Calculations on the bismuth copper selenide BiCuSe$_{2}$ (P3m1) with r2SCAN+rVV10 yield a magnetic moment per atom of 0.00 Bohr magnetons per atom. Calculations on V2O5 (P4/n) with r²SCAN yield a magnetic moment per atom of 0.00 Bohr magnetons per atom. Calculations on LaCu2Au4 (P21/c) with r²SCAN yield a magnetic moment per atom of 0.00 Bohr magnetons per atom. Calculations on Ge$_{3}$MoO$_{6}$ (P312) with r2SCAN+U yield a magnetic moment per atom of 0.00 Bohr magnetons per atom. With r²SCAN, we obtain for the niobium tungsten oxide NbWO$_{4}$ (I4$_{1}$md) a magnetic moment per atom of 0.00 Bohr magnetons per atom. Calculations on MnO2 (I41/amd) with r2SCAN+U yield a magnetic moment per atom of 0.00 Bohr magnetons per atom. With r²SCAN, we obtain for SrCaAgF5 (P4/mmm) a magnetic moment per atom of 0.00 Bohr magnetons per atom. Calculations on the manganese ruthenium antimonide Mn$_{3}$RuSb$_{4}$ (P$\bar{3}$m1) with r2SCAN+rVV10 yield a magnetic moment per atom of 0.00 Bohr magnetons per atom. With r²SCAN, we obtain for BaTa$_{3}$Zn$_{5}$ intermetallic (P2/c) a magnetic moment per atom of 0.00 Bohr magnetons per atom. With r2SCAN+U, we obtain for NiCr2ZrO6 (Pc) a magnetic moment per atom of 0.00 Bohr magnetons per atom. With r2SCAN+rVV10, we obtain for the aluminum zirconium sulfide Al$_{2}$ZrS$_{5}$ (P$\bar{3}$m1) a magnetic moment per atom of 0.00 Bohr magnetons per atom. With r²SCAN, we obtain for the barium copper cobalt nitride Ba$_{2}$CuCoN$_{2}$ (Pbcm) a magnetic moment per atom of 0.00 Bohr magnetons per atom. With r²SCAN, we obtain for the cesium lead cadmium selenide Cs$_{2}$PbCdSe$_{4}$ (C2) a magnetic moment per atom of 0.00 Bohr magnetons per atom. Calculations on Ta3Ni2Ga (C2/m) with r²SCAN yield a magnetic moment per atom of 0.00 Bohr magnetons per atom. Calculations on the zirconium molybdenum cobalt silicide Zr$_{3}$Mo$_{2}$Co$_{2}$Si$_{2}$ (P2$_{1}$/m) with r²SCAN yield a magnetic moment per atom of 0.00 Bohr magnetons per atom. Calculations on the cesium manganese iodide Cs$_{2}$MnI$_{4}$ (P2$_{1}$/m) with r2SCAN+U+rVV10 yield a magnetic moment per atom of 0.00 Bohr magnetons per atom. Calculations on MnAs$_{2}$O$_{6}$ (P$\bar{3}$1m) with r²SCAN yield a magnetic moment per atom of 0.00 Bohr magnetons per atom. With r²SCAN, we obtain for the platinum aluminum niobium oxide PtAlNbO$_{6}$ (P4$_{2}$nm) a magnetic moment per atom of 0.00 Bohr magnetons per atom. Calculations on Cu$_{6}$AsP$_{2}$ (P$\bar{3}$m1) with r2SCAN+rVV10 yield a magnetic moment per atom of 0.00 Bohr magnetons per atom. With r2SCAN+rVV10, we obtain for TiO$_{4}$C (Pbca) a magnetic moment per atom of 0.00 Bohr magnetons per atom. Calculations on the zinc titanium nitride ZnTiN$_{2}$ (I$\bar{4}$2d) with r²SCAN yield a magnetic moment per atom of 0.00 Bohr magnetons per atom. With r²SCAN, we obtain for LiMn2Pd3 (P4/nmm) a magnetic moment per atom of 0.01 Bohr magnetons per atom. With r²SCAN, we obtain for the yttrium chromium germanide Y$_{6}$CrGe (Pmc2$_{1}$) a magnetic moment per atom of 0.33 Bohr magnetons per atom. Calculations on Nb4Si3 (P21/c) with r²SCAN yield a magnetic moment per atom of 0.00 Bohr magnetons per atom.